Calculated properties

rhombohedral perovskite CsGeI₃ by LAK (remark: doubtful: the k-mesh, or the interpolation on it, may be too coarse) → directionally averaged hole effective mass (harmonic mean) 0.117 m_e
Ba₂CPNI₂ in Cm, no. 8 by GGA-PBEsol (remark: doubtful) → directionally averaged hole effective mass (harmonic mean) 1.404 m_e
fergusonite YNbO₄ by MGGAC → directionally averaged hole effective mass (harmonic mean) 1.805 m_e
ZrO2 in P42/nmc by HSE06 (remark: doubtful) → directionally averaged hole effective mass (harmonic mean) 1.466 m_e
Ba₂GaNbO₆ in Fm-3m, no. 225 by N12 (remark: doubtful) → directionally averaged hole effective mass (harmonic mean) 1.372 m_e
ordered CuAl₀.₅Ga₀.₅Te₂ in Pc, no. 7, 2/2 superlattice by GGA-PBEsol → directionally averaged hole effective mass (harmonic mean) 0.170 m_e
Ag2ScInS4 in I-4, 1 + 1 superlattice by HSE06 → directionally averaged hole effective mass (harmonic mean) 2.100 m_e
ordered AgAl₀.₅Ga₀.₅O₂ in P-3m1, no. 164, 3/3 superlattice by vdW-DF2 → directionally averaged hole effective mass (harmonic mean) 1.028 m_e
ordered TlAgSe₀.₅S₀.₅ in P4mm, no. 99, 1/1 superlattice by r²SCAN → directionally averaged hole effective mass (harmonic mean) 0.639 m_e, 50th-percentile optical transition energy 3.291 eV
Ga₄PN₂Sb in I-4, no. 82 by GGA-PBEsol → directionally averaged hole effective mass (harmonic mean) 0.368 m_e
O1-NiO2 in P-3m1 by r2SCAN+rVV10 → directionally averaged hole effective mass (harmonic mean) 3.374 m_e
ordered NaSrZn₀.₅Hg₀.₅Bi in P-4m2, no. 115, 3/3 superlattice by HSE06 → directionally averaged hole effective mass (harmonic mean) 0.221 m_e
ordered SrMg₀.₅Zn₀.₅PF in P-4m2, no. 115, 1/1 superlattice by mBJ → directionally averaged hole effective mass (harmonic mean) 0.689 m_e, 50th-percentile optical transition energy 5.391 eV
TiSeHBr in R3m, no. 160 by r2SCAN+D3(BJ) → directionally averaged hole effective mass (harmonic mean) 0.952 m_e
ordered GaTe₀.₂₅Se₀.₂₅S₀.₅ in P3m1, no. 156, 3/3 superlattice by optPBE-vdW (remark: doubtful: the gap is so narrow that the bands may be inverted) → directionally averaged hole effective mass (harmonic mean) 0.274 m_e
LiLa2AuO2S2 in P-4m2 by HSE06 → directionally averaged hole effective mass (harmonic mean) 0.644 m_e